compound & functional & remark & result \\
\hline
amorphous iron-niobium-cobalt-boron (57 at.% Fe, 13 at.% Nb, 10 at.% Co and 20 at.% B) & r2SCAN & a learned potential made the glass & harmonic heat capacity (100 K) 0.219 J/(g K); harmonic heat capacity (150 K) 0.307 J/(g K); harmonic heat capacity (200 K) 0.359 J/(g K); harmonic heat capacity (250 K) 0.391 J/(g K); harmonic heat capacity (300 K) 0.412 J/(g K); harmonic heat capacity (400 K) 0.437 J/(g K) \\
amorphous nickel-silicon (67 at.% Ni and 33 at.% Si) & r2SCAN & a learned potential made the glass & harmonic heat capacity (100 K) 0.243 J/(g K); harmonic heat capacity (150 K) 0.342 J/(g K); harmonic heat capacity (200 K) 0.400 J/(g K); harmonic heat capacity (250 K) 0.434 J/(g K); harmonic heat capacity (300 K) 0.456 J/(g K); harmonic heat capacity (400 K) 0.479 J/(g K) \\
melt-quenched amorphous Mg/Ga-doped SnO$_2$ (18 cation % Mg and 6 cation % Ga) & r2SCAN+rVV10 & a learned potential made the glass & harmonic heat capacity (500 K) 0.486 J/(g K); harmonic heat capacity (600 K) 0.503 J/(g K) \\
melt-quenched amorphous Mg-Al-Si-O (cation ratio Mg:Al:Si = 50:40:10) & r2SCAN+rVV10 & a learned potential made the glass & harmonic heat capacity (500 K) 1.04 J/(g K); harmonic heat capacity (600 K) 1.09 J/(g K) \\